DFT results

amorphous InGaZnO4 of low density (5.24 g/cm³), Zn atom (bonded to 4 O; to 3 O without the defect; 2.79 Å from the defect) at interstitial H (charge -1; as a hydroxyl; nearest metals Ga at 2.5 Å, In at 2.6 Å, Zn at 2.8 Å, In at 3.0 Å and In at 3.1 Å) by HSE06 on r2SCAN geometries (remark: such values missed their lab check; a learned potential made the glass; metals trap two of the electrons, and in HSE06 such forms are almost never as stable as charge +1) → quadrupole coupling C_Q of ⁶⁷Zn 47.3 MHz
amorphous In-Ga-Zn oxide (In:Ga:Zn = 1:1:2), Zn atom (bonded to 4 O at 1.84 to 2.05 Å), defect-free, quenched sample 6 by HSE06 on r2SCAN geometries (remark: such values missed their lab check; a learned potential made the glass) → quadrupole coupling C_Q of ⁶⁷Zn 26.8 MHz
amorphous indium gallium zinc oxide with an atomic ratio of In:Ga:Zn = 5:1:6, Zn atom (bonded to 4 O; 3.48 Å from the defect) at an O vacancy holding one H (charge +1; as H on metal; the missing O was bonded to 1 In, 1 Ga and 2 Zn; nearest metals Ga at 1.8 Å, Zn at 2.0 Å, In at 2.1 Å, Zn at 2.7 Å and Zn at 3.0 Å) by HSE06 on r2SCAN geometries (remark: such values missed their lab check; a learned potential made the glass) → quadrupole coupling C_Q of ⁶⁷Zn 21.4 MHz
amorphous indium gallium zinc oxide with an atomic ratio of In:Ga:Zn = 2:1:1, Zn atom (bonded to 4 O; 3.08 Å from the defect) at an O vacancy holding one H (charge +1; as H on metal; the missing O was bonded to 1 In and 2 Ga; nearest metals In at 1.9 Å, Ga at 2.4 Å, Ga at 2.7 Å, Zn at 3.2 Å and Zn at 3.3 Å) by HSE06 on r2SCAN geometries (remark: such values missed their lab check; a learned potential made the glass) → quadrupole coupling C_Q of ⁶⁷Zn 34.5 MHz